MnAl2O5 (C2/m) by r2SCAN+U (remark: the magnetic order is undecided) => site magnetic moment (max.) 2.65 Bohr magnetons, magnetic polarization J 0.45 T, FM stabilisation energy against the most favourable competing order 0.0 meV per magnetic atom
BeMnO2 (Pna21) by r2SCAN => site magnetic moment (max.) 3.90 Bohr magnetons, magnetic polarization J 0.00 T, FM stabilisation energy against the most favourable competing order -223 meV per magnetic atom
tetragonal SrFeO4 (I41/a) by r2SCAN+U => site magnetic moment (max.) 1.43 Bohr magnetons, magnetic polarization J 0.00 T, FM stabilisation energy against the most favourable competing order -7.5 meV per magnetic atom
monoclinic CuCd(OH)4 (P21) by r2SCAN+D4 => site magnetic moment (max.) 0.69 Bohr magnetons, magnetic polarization J 0.00 T, FM stabilisation energy against the most favourable competing order -1 meV per magnetic atom
tetragonal Sr2FeO3Br (I4mm) by r2SCAN+U+rVV10 => site magnetic moment (max.) 3.69 Bohr magnetons, magnetic polarization J 0.00 T, FM stabilisation energy against the most favourable competing order -187 meV per magnetic atom
cubic HgFe2Se4 (Fd-3m) by r2SCAN+rVV10 => site magnetic moment (max.) 3.66 Bohr magnetons, magnetic polarization J 0.00 T, absolute spin polarisation at the Fermi level 0.0 %, FM stabilisation energy against the most favourable competing order -131 meV per magnetic atom
rhombohedral Li2Cr3RuO8 (R3m) by r2SCAN => site magnetic moment (max.) 2.24 Bohr magnetons, magnetic polarization J 0.00 T, FM stabilisation energy against the most favourable competing order -108 meV per magnetic atom
K2Be2Ir2O9 (P-3m1) by r2SCAN => site magnetic moment (max.) 0.77 Bohr magnetons, magnetic polarization J 0.00 T